Simulation summary

cubic SrTiO3 (Pm-3m) with La/(La+Sr) = 3.7% (6.2×10²⁰ cm⁻³), periodic neutral impurities, r2SCAN lattice of the undoped host, spin-orbit coupling neglected by r²SCAN (remark: the same calculation in HSE06 missed its lab check; forms that distort the whole host were lower) -> optical effective mass (undoped host with as many electrons in rigid bands) 0.714 m_e, unscreened plasma energy (undoped host with as many electrons in rigid bands) 1.10 eV
2H-WSe2 (P63/mmc) with Sb on 6.25% of the Se sites (2.0×10²¹ cm⁻³), bulk layered crystal, periodic array of neutral dopants, at the undoped r2SCAN+rVV10 lattice, no spin-orbit coupling by TASK on r2SCAN+rVV10 geometries (remark: the same calculation in HSE06 missed its lab check; the sampled k-points may miss some valleys) -> optical effective mass (undoped host with as many holes in jellium) 0.873 m_e, unscreened plasma energy (undoped host with as many holes in jellium) 1.78 eV